Simulation summary

- the gas-phase dissociative electron attachment e⁻ + FeF2(CO)2 → FeF(CO)2 + F⁻: ωB97M-V//ωB97X-D3(BJ) (remark: not checked against measurements; a ground state's spin is unsure) thermochemical threshold E_th(0 K) 1.37 eV
- the gas-phase dissociative ionization e⁻ + ReO2Cl → ReO2⁺ + Cl + 2 e⁻: PBE0-D3(BJ)//ωB97X-D3(BJ) (remark: not checked against measurements; a ground state's spin is unsure) thermochemical threshold E_th(0 K) 13.97 eV
- process e⁻ + AlCl3(OH2) → AlCl2(OH2)⁻ + Cl (DEA, gas phase, product anion as loosely associated fragments): r2SCAN-D4//ωB97X-D3(BJ) (remark: not checked against measurements) thermochemical threshold E_th(0 K) 3.46 eV
- dissociative electron ionisation of an isolated GeCl3(NiPr2) molecule into GeCl3⁺, neutral NiPr2 and 2 outgoing electrons: B2GP-PLYP-D3(BJ)//ωB97X-D3(BJ) (remark: not checked against measurements) thermochemical threshold E_th(0 K) 11.60 eV
- gas-phase ion-pair process e⁻ + H2SO4 → SO2(OH)⁺ + OH⁻ + e⁻, parent molecule: sulfuric acid: r2SCAN-D4//ωB97X-D3(BJ) (remark: not checked against measurements) thermochemical threshold E_th(0 K) 11.61 eV
- GeBr + F⁻ channel of DEA to gaseous GeFBr: CCSD(T)//ωB97X-D3(BJ) (remark: not checked against measurements) thermochemical threshold E_th(0 K) 2.03 eV
- appearance of O⁺ from gaseous HNCO under electron impact (co-products: HNC + 2 e⁻), parent molecule: isocyanic acid: B2GP-PLYP-D3(BJ)//ωB97X-D3(BJ) (remark: this method's mean absolute error is over its lab check's limit) thermochemical threshold E_th(0 K) 19.43 eV
- gas-phase dissociative electron attachment e⁻ + AlMe2(AsH3) → AlMe2⁻ + AsH3: r2SCAN-D4//ωB97X-D3(BJ) (remark: not checked against measurements) thermochemical threshold E_th(0 K) -0.35 eV
- gas-phase dissociative electron attachment e⁻ + SiMeCl3 → SiMeCl2 + Cl⁻: ωB97M-V//ωB97X-D3(BJ) (remark: not checked against measurements) thermochemical threshold E_th(0 K) 1.29 eV
- gas-phase ion-pair formation e⁻ + SiMe2Cl → SiMe2⁺ + Cl⁻ + e⁻: PBE0-D3(BJ)//ωB97X-D3(BJ) (remark: not checked against measurements) thermochemical threshold E_th(0 K) 8.02 eV
- the gas-phase dissociative electron attachment e⁻ + BCl(OH2) → BCl⁻ + H2O: r2SCAN-D4//ωB97X-D3(BJ) (remark: not checked against measurements) thermochemical threshold E_th(0 K) -0.08 eV
- gas-phase electron–POF2 collision process yielding the POF⁺ fragment ion, a neutral F atom and 2 free electrons: CCSD(T)//ωB97X-D3(BJ) (remark: not checked against measurements) thermochemical threshold E_th(0 K) 15.10 eV
- gas-phase dissociative electron attachment e⁻ + VCl3(OEt) → VCl3 + OEt⁻: r2SCAN-D4//ωB97X-D3(BJ) (remark: not checked against measurements) thermochemical threshold E_th(0 K) 2.01 eV
- the gas-phase dissociative ionization e⁻ + AlMe2(hfac) → AlMe(hfac) + CH3⁺ + 2 e⁻, hfac: hexafluoroacetylacetonato: PBE0-D3(BJ)//ωB97X-D3(BJ) (remark: not checked against measurements) thermochemical threshold E_th(0 K) 12.50 eV
- gas-phase dissociative ionization e⁻ + SiMe(OSiH3) → SiMe⁺ + SiH3O + 2 e⁻: PBE0-D3(BJ)//ωB97X-D3(BJ) (remark: not checked against measurements) thermochemical threshold E_th(0 K) 12.26 eV
- gas-phase electron–GeCl2Br collision process yielding the GeClBr⁺ fragment ion, a neutral Cl atom and 2 free electrons: ωB97M-V//ωB97X-D3(BJ) (remark: not checked against measurements) thermochemical threshold E_th(0 K) 11.81 eV